First-principles data

Formula	Space group	Case	Method	Remark	Formation energy [eV]
ε-InAu3	-	V_In×, 32-atom cell, Au-rich	MACE-MPA-0 (machine-learned potential)	-	0.48
GeSb2Te4	No. 160	V_Sb× (site 2 of 2), 28-atom cell, from the pure elements	MACE-MPA-0 (machine-learned potential)	doubtful: it includes the strain energy of another functional's geometry	0.42
SnSiGe2	Pmn21	neutral Sn vacancy, 32-atom cell, from the pure elements	r²SCAN	-	2.82
GaBPAs	R3m	neutral P interstitial, 28-atom cell, from the pure elements	PET-OMat-S (machine-learned potential)	-	1.39
Ga2AlAs3	P1	neutral As-on-Al antisite (site 2 of 2), 24-atom cell, from the pure elements	LDA	doubtful	2.36
Zn3HgS3Se	No. 156	Se_i×, 32-atom cell, from the pure elements	PBEsol	-	1.86
TiGeSi	No. 43	H_i×, 36-atom cell, from the pure elements	PET-MAD-S 1.6 (machine-learned potential)	-	0.57
Ge2SiN4	No. 122	V_N×, 28-atom cell, from the pure elements	PBEsol	-	3.42
Pt8Ge3Si5	No. 8	Ge_Si× (next to 1 Ge, 6 Pt and 1 Si), 32-atom cell, from the pure elements	PBEsol	-	0.40
In4AsP3	No. 215	V_P×, 32-atom cell, from the pure elements	PBE	-	2.45
SiGe3N4O2	P1	neutral O interstitial, 30-atom cell, from the pure elements	PBEsol	-	0.80
ZnGeN2	No. 166	O_i×, 28-atom cell, from the pure elements	SevenNet-0+D3(BJ) (machine-learned potential)	-	0.22